## La3SiN4F (Pnma)
r²SCAN results
linear pressure coefficient of Eg: 16.6 meV/GPa
computed derivative of the band gap with respect to ln V: -2.22 eV
computed V(∂Eg^dir/∂V): -1.31 eV
B: 134 GPa

## InGaCl4 (Pnma)
r2SCAN+rVV10 results
linear pressure coefficient of Eg: -138 meV/GPa
computed derivative of the band gap with respect to ln V: 2.08 eV
computed V(∂Eg^dir/∂V): 1.86 eV
B: 15.1 GPa

## aluminum selenide (Al2Se3) (Cc)
r²SCAN results
linear pressure coefficient of Eg: 76.9 meV/GPa
computed derivative of the band gap with respect to ln V: -2.46 eV
computed V(∂Eg^dir/∂V): -2.23 eV
B: 32.1 GPa

## PtOF2 (Pca21)
r2SCAN+rVV10 results
linear pressure coefficient of Eg: 18.9 meV/GPa
computed derivative of the band gap with respect to ln V: -1.29 eV
computed V(∂Eg^dir/∂V): -1.53 eV
B: 68.4 GPa

## K2Mn(SeO4)2·2H2O (P-1)
r2SCAN+U results
linear pressure coefficient of Eg: -14.8 meV/GPa
computed derivative of the band gap with respect to ln V: 0.42 eV
computed V(∂Eg^dir/∂V): 0.37 eV
logarithmic derivative of the magnetic moment with respect to volume: 0.01
B: 28.5 GPa

## C4H4N4Cl2 (P21/c)
r2SCAN+rVV10 results
linear pressure coefficient of Eg: -76.3 meV/GPa
computed derivative of the band gap with respect to ln V: 1.09 eV
computed V(∂Eg^dir/∂V): 1.80 eV
B: 14.3 GPa

## Co4Y8Ba5O21 (I4/m)
r2SCAN+U results
linear pressure coefficient of Eg: -24.9 meV/GPa
computed derivative of the band gap with respect to ln V: 3.25 eV
computed V(∂Eg^dir/∂V): 2.66 eV
logarithmic derivative of the magnetic moment with respect to volume: 0.00
B: 131 GPa

## CaY2Si2S8 (Cc)
r²SCAN results
linear pressure coefficient of Eg: -39.0 meV/GPa
computed derivative of the band gap with respect to ln V: 1.72 eV
computed V(∂Eg^dir/∂V): 1.54 eV
B: 44.0 GPa

## Na2BaCoV2O8 (P-3)
r2SCAN+U results
linear pressure coefficient of Eg: -30.9 meV/GPa
computed derivative of the band gap with respect to ln V: 2.44 eV
computed V(∂Eg^dir/∂V): 2.38 eV
logarithmic derivative of the magnetic moment with respect to volume: -0.03
B: 79.1 GPa

## NbCu3Te2Se2 (Cmm2)
r2SCAN+rVV10 results
linear pressure coefficient of Eg: -29.2 meV/GPa
computed derivative of the band gap with respect to ln V: 1.17 eV
computed V(∂Eg^dir/∂V): 1.73 eV
B: 40.1 GPa

## Fe2Ca9N8 (C2/m)
r²SCAN results
linear pressure coefficient of Eg: -3.8 meV/GPa
computed derivative of the band gap with respect to ln V: 0.19 eV
computed V(∂Eg^dir/∂V): -0.03 eV
logarithmic derivative of the magnetic moment with respect to volume: 0.13
B: 49.8 GPa

## CrInS3 (Cmc21)
r2SCAN+rVV10 results
linear pressure coefficient of Eg: -52.5 meV/GPa
computed derivative of the band gap with respect to ln V: 2.05 eV
computed V(∂Eg^dir/∂V): 1.60 eV
logarithmic derivative of the magnetic moment with respect to volume: 0.20
B: 39.0 GPa

## half-Heusler TiNiGe (F-43m)
r²SCAN results
linear pressure coefficient of Eg: 5.9 meV/GPa
computed derivative of the band gap with respect to ln V: -0.94 eV
computed V(∂Eg^dir/∂V): -0.61 eV
B: 160 GPa

## orthorhombic perovskite cadmium metastannate
r²SCAN results
linear pressure coefficient of Eg: 43.1 meV/GPa
computed derivative of the band gap with respect to ln V: -8.01 eV
computed V(∂Eg^dir/∂V): -8.01 eV
B: 186 GPa
measured: CdSnO3 (phase not stated): bulk modulus 185 GPa

## Cs3NiCl7 (P4/mbm)
r2SCAN+U+rVV10 results
linear pressure coefficient of Eg: 14.3 meV/GPa
computed derivative of the band gap with respect to ln V: -0.28 eV
computed V(∂Eg^dir/∂V): -0.46 eV
B: 19.7 GPa

## Ba2CoP2O8 (P21/c)
r2SCAN+U results
linear pressure coefficient of Eg: -3.0 meV/GPa
computed derivative of the band gap with respect to ln V: 0.23 eV
computed V(∂Eg^dir/∂V): 0.23 eV
logarithmic derivative of the magnetic moment with respect to volume: 0.00
B: 76.3 GPa